We ran optPBE-vdW on V3MnGa2C2 (space group P-6m2) and found that its DOS within ~0.4 eV of E_F is 0.611 states/eV per atom, its spin polarization ratio near the Fermi energy is 3.41 % and its maximum site-projected spin moment is 2.335 μB.